First-principles data

| crystal | space group | functional | spectral width of the hyperbolic regime [eV] | average imaginary part of the interband relative permittivity (800–2500 nm) |
|---|---|---|---|---|
| AgGa2Rh2 | P4/mbm | DFT (r2SCAN) | 0.00 | 33 |
| NbRh5Zr6 | Immm | DFT (r2SCAN) | 0.00 | 51 |
| Au3CaIn3Y2 | Amm2 | DFT (r2SCAN) | 0.13 | 28 |
| CaNbN2 | R-3m | DFT (r2SCAN) | 0.23 | 2.1 |
| YRh3Ge2 | P6/mmm | DFT (r2SCAN) | 0.00 | 29 |
| AuBa2Ga7 | P4mm | DFT (r2SCAN) | 0.00 | 33 |
| Al5Ti | Cmmm | DFT (r2SCAN) | 0.00 | 52 |
| Ga4Pt5Y2 | Fmmm | DFT (r2SCAN) | 0.00 | 36 |
| PdS2Se3Y6 | C2/m | DFT (r2SCAN) | 0.00 | 29 |
| Mg4MoRh5 | P4/mmm | DFT (r2SCAN) | 0.00 | 35 |
| Ti4GeN2S | P-6m2 | DFT (r2SCAN) | 0.00 | 37 |
| Sc2Co3Zn | R-3m | DFT (r2SCAN) | 0.00 | 34 |
| AlFeMn2 | Pmmm | DFT (r2SCAN) | 0.00 | 46 |
| Ag5Al2Y | Immm | DFT (r2SCAN) | 0.00 | 37 |
| OS3Sc8Se4 | R-3m | DFT (r2SCAN) | 0.25 | 26 |
| Mg11SrZn | C2/m | DFT (r2SCAN) | 0.00 | 64 |
| Fe5Zr | P6/mmm | DFT (r2SCAN) | 0.00 | 38 |
| Al4RuSc | Pmma | DFT (r2SCAN) | 0.00 | 26 |
| Ag2S6Ta3Te | Amm2 | DFT (r2SCAN) | 0.13 | 1.9 |
| Bi4La2Sn | I4/mmm | r2SCAN+rVV10 | 0.00 | 35 |
| Ni12P7Y2 | P-3 | DFT (r2SCAN) | 0.00 | 37 |
| BiIn7Sn4 | C2/m | DFT (r2SCAN) | 0.00 | 65 |
| Mg8Pd2In | C2/m | DFT (r2SCAN) | 0.00 | 56 |
| Au3Mg4Sr2Zn | P-4m2 | DFT (r2SCAN) | 0.00 | 44 |